{"formula": "GaInPAs", "sg": "R3m", "xc": "SCAN", "remark": "doubtful: the gap is so narrow that the bands may be crossed or inverted", "calculated direct gap E_g,dir [eV]": 0.068}
{"formula": "Ni₄Pt₃Fe₃Mn₂", "sg": "Pm", "xc": "PET-OMat-S (machine-learned potential)", "isotropic aggregate V_S [km/s]": 3.066, "Debye temperature derived from elastic moduli [K]": 448.2}
{"formula": "Bi2OSe2", "case": "sheet", "xc": "PBE", "a [Å]": 4.051, "separation of the outermost nuclei along the surface normal [Å]": 12.34}
{"formula": "Tl2InSbS4", "sg": "I-42m", "xc": "WC", "remark": "doubtful", "m_e* [m_e]": 0.38}